monoclinic C₄H₁₄N₂O₆S₂Zn (C2/c) by r2SCAN+rVV10 -> electron effective mass at 15° from the normal to the ab plane 2.5 mₑ, conduction-band effective mass at 15° from the a axis 6.0 mₑ, electron m* (∥ b) 6.5 mₑ
rhombohedral ZrNCl (zirconium nitride chloride) (R3̄m) by r2SCAN+rVV10 -> in-plane electron effective mass m*ab 0.54 mₑ
FeGaF5 (C2/m) by r2SCAN+U -> electron m* (∥ b) 0.48 mₑ, effective electron mass at 3° to the c direction 0.51 mₑ, effective electron mass at 3° to the a* axis 0.58 mₑ
rhombohedral CdAlSbPo (R3m) by r2SCAN+rVV10 -> in-plane electron effective mass m*ab 0.056 mₑ, electron effective mass along c 0.057 mₑ
monoclinic Ac₂N₂Se (C2/c) by r²SCAN -> effective electron mass at 3° to the c direction 0.32 mₑ, electron m* (∥ b) 0.48 mₑ, effective electron mass at 3° to the a* axis 0.54 mₑ
monoclinic TlAg(SO₄)₂ (C2/m) by r²SCAN -> electron m* (∥ b) 0.50 mₑ, effective mass of electrons at an angle of 15° to [101̄] 0.88 mₑ, effective mass of electrons at an angle of 20° to [101] 1.1 mₑ
monoclinic Li₃Mg₂BrO₆ (C2/m) by r²SCAN -> effective mass of electrons at an angle of 12° to [101̄] 2.6 mₑ, electron effective mass perpendicular to that direction 1.1 mₑ
monoclinic Tl₄PuSe₄ (C2/m) by r2SCAN+rVV10 -> electron m* (∥ b) 4.2 mₑ, effective electron mass at 19° to the a* axis 6.2 mₑ, effective electron mass at 19° to the c direction 21 mₑ
RbK2Tl3Br6 (C2/m) by r2SCAN+rVV10 -> effective mass of electrons at an angle of 21° to [101] 0.38 mₑ, electron m* (∥ b) 0.39 mₑ, effective mass of electrons at an angle of 20° to [101̄] 0.69 mₑ
Ba2In2O5 (C2/m) by r²SCAN -> electron effective mass at 4° from the normal to the ab plane 0.46 mₑ, electron effective mass perpendicular to that direction 0.30 mₑ
triclinic BaH₂SiP₄O₁₄ (P1̄) by r²SCAN -> effective mass of electrons at an angle of 25° to [11̄1̄] 0.49 mₑ, conduction-band effective mass at 6° from the a axis 0.57 mₑ, effective mass of electrons at an angle of 8° to [011̄] 0.64 mₑ
Na2CaVCl6 (R3) by r2SCAN+U -> in-plane electron effective mass m*ab 5.4 mₑ, electron effective mass along c 4.9 mₑ
triclinic C₃₀H₂₀Co₂N₆O₈ (P1̄) by r2SCAN+rVV10 -> me* at 11° from b 11 mₑ
alpha-eucryptite (LiAlSiO4) (R3) by r²SCAN -> in-plane electron effective mass m*ab 0.50 mₑ, electron effective mass along c 0.51 mₑ
tetragonal Rb₂TiBr₄F₂ (I4/mmm) by r2SCAN+rVV10 -> in-plane electron effective mass m*ab 1.9 mₑ, electron effective mass along c 34 mₑ
monoclinic Rb₃CeDy₂S₆ (C2/m) by r2SCAN+rVV10 -> electron m* (∥ b) 0.65 mₑ, effective electron mass at 3° to the a* axis 0.67 mₑ, effective electron mass at 3° to the c direction 0.74 mₑ